Calculated properties

1. amorphous InGaZnO4 (cooled at 3 K/ps), O atom (of a hydroxyl; neighbours Zn at 2.00 Å (which has 5 O), Zn at 2.05 Å (4 O), In at 2.21 Å (5 O); H at 1.001 Å; 1.0 Å from the defect) at interstitial H (charge +1; as a hydroxyl; nearest metals Zn at 2.4 Å, Zn at 2.4 Å, In at 2.5 Å, Ga at 2.6 Å and Ga at 2.9 Å): r²SCAN (remark: not checked against measurements; a learned potential made the glass; includes a lasting rearrangement of the glass; without the cell's charged background, about 0.2 eV higher per unit of positive charge; with the core hole its sign may differ) initial-state O 1s binding-energy shift (relative to its element's mean in the defect-free film) 0.83 eV, initial-state O 1s binding-energy shift (relative to the same atom without the defect) 0.89 eV